Simulation summary

Formula & Space group & Theory & Remark & Highest zone-center phonon frequency [cm⁻¹] \\
\hline
Ag2NiAl4 & R-3m & HSE06 & without LO-TO splitting & 292 \\
TiNb$_{11}$ & Cmmm, #65 & GGA-PBEsol & without LO-TO splitting & 223 \\
KVN$_{2}$ & Fd-3m, #227 & LDA & without LO-TO splitting & 1131 \\
BaCdPCl & R3m & GGA-PBEsol & without LO-TO splitting & 253 \\
TiBi$_{2}$FeO$_{6}$ & R-3, #148 & PET-OMat-S (machine-learned potential) & without LO-TO splitting & 644 \\
Sc$_{4}$AsTe$_{4}$ & C2/m, #12 & GGA-PBEsol & without LO-TO splitting & 251 \\
V$_{4}$SnC$_{2}$Se & P-6m2, #187 & SevenNet-0 (machine-learned potential) & without LO-TO splitting & 516 \\
KFeO$_{3}$ & Pm-3m, #221 & HSE06 & without LO-TO splitting & 444 \\